formula & case & theory & remark & log10 of the uptake rate ratio of Mo(110) to Ta$_{2}$O$_{5}$ at 150 °C & log10 of the uptake rate ratio of Mo(110) to Ta$_{2}$O$_{5}$ at 250 °C & log10 of the uptake rate ratio of Mo(110) to Ta$_{2}$O$_{5}$ at 350 °C \\
\hline
bare Mo(110) vs. a-Ta$_{2}$O$_{5}$ (4.7 OH/nm²) & initial uptake of bis(tert-butylimido)bis(dimethylamido)molybdenum with no inhibitor, gas-phase precursor at a pressure of 10 Pa & transition-state theory on rev-vdW-DF2//r²SCAN+rVV10 (no better than guessing on published processes) & this method missed its lab check on sticking probabilities; first steps on ideal surfaces, not a film's selectivity; one patch of a glass that a learned potential made; the slab has a lower form; this approach missed its lab check on selectivity; uptake on Mo(110) may be too high; uptake on Ta2O5 may be too high & 0.0 & 0.0 & 0.0 \\